Simulation summary

Q: What does r2SCAN give for the (001) surface of TaNb4C5 in Immm (ending in half a plane of TaC over NbC)?
A: The WF is 3.76 eV.